hydroxylated α-cristobalite SiO2(101) with 4.9 single silanols per nm², reaction La-O-H* + Hf(NMe2)4 → La-O-Hf(NMe2)3* + HNMe2 (next cycle's ligand exchange; following O-H* + LaCp3 → O-La(C5H5)2* + CpH and then O-La(C5H5)2* + H2O → O-La(C5H5)(OH)* + CpH and then O-La(C5H5)(OH)* + H2O → O-La(OH)2* + CpH; the grafted La is bonded to two O and two OH of the surface), surface supercell of 1.63 nm² / r²SCAN+rVV10 / TS distance between the H and N atoms that become bonded: 1.41 Å / TS distance between the Hf and O atoms that become bonded: 2.10 Å / TS bond length of the O–H bond that is cleaved: 1.15 Å / TS bond length of the Hf–N bond that is cleaved: 2.22 Å / lower bound on the imaginary vibrational wavenumber of the transition state: 965 cm⁻¹